Simulation summary

Calculations on the (10-10) surface of hexagonal CsVCl3 in P63/mmc (12.4 Å film) with HSE06 (remark: not the ground state) yield a surface energy σ of 0.10 J/m2.
With PBEsol, we obtain for a (110) slab of tetragonal Ir2TaMg in P4/mmm (8.5 Å film) a surface energy σ of 2.41 J/m2.
With PBEsol, we obtain for a (10-10) slab of hexagonal NiHf6Se2 in P-62m (6.3 Å film) a surface energy σ of 1.45 J/m2.
With PBEsol, we obtain for a (001) slab of orthorhombic perovskite RhSmO3 (8.0 Å film) a surface energy σ of 1.46 J/m2.
Calculations on the (11-20) surface of Ti2AlC in R3m (7.6 Å film) with r²SCAN yield a surface energy σ of 2.52 J/m2.
With r²SCAN+SOC, we obtain for a (11-20) slab of rhombohedral Nb3ZrC3 in R3m (6.3 Å film) (remark: doubtful: it includes the strain energy of another functional's geometry) a surface energy σ of 2.96 J/m2.
Calculations on a (11-20) slab of rhombohedral RhMg2Sr in R3m (11.5 Å film) with LDA (remark: doubtful: it includes the strain energy of another functional's geometry) yield a surface energy σ of 0.87 J/m2.
With optPBE-vdW, we obtain for a (001) slab of cubic Ca8PN4 in F-43m (5.2 Å film) (remark: doubtful: it includes the strain energy of another functional's geometry) a surface energy σ of 0.55 J/m2.
Calculations on a (010) slab of beta-RbCO2 (16.9 Å film) with r²SCAN+D3(BJ) yield a surface energy σ of 1.60 J/m2.
Calculations on a (11-20) slab of rhombohedral Bi2PtSe in R-3m (5.9 Å film) with SevenNet-0 (machine-learned potential) yield a surface energy σ of 0.43 J/m2.
With HSE06, we obtain for a (10-10) slab of hexagonal RuTi5 in P63/mmc (9.4 Å film) (remark: doubtful: it includes the strain energy of another functional's geometry) a surface energy σ of 1.72 J/m2.
With LDA, we obtain for the (001) surface of Cs3H2F in Immm (19.6 Å film) (remark: doubtful: it includes the strain energy of another functional's geometry) a surface energy σ of 0.26 J/m2.
With rVV10, we obtain for a (10-10) slab of hexagonal Au2U in P6/mmm (16.6 Å film) (remark: not the ground state; doubtful: it includes the strain energy of another functional's geometry) a surface energy σ of 1.53 J/m2.
With optB88-vdW, we obtain for a (100) slab of tetragonal TaLaGe in P4/nmm (10.1 Å film) (remark: doubtful: it includes the strain energy of another functional's geometry) a surface energy σ of 1.66 J/m2.
Calculations on a (10-10) slab of hexagonal BiSnCs in P63mc (11.9 Å film) with PBEsol yield a surface energy σ of 0.43 J/m2.
Calculations on a (001) slab of orthorhombic IrTaSi in Pnma (3.6 Å film) with PBEsol yield a surface energy σ of 2.88 J/m2.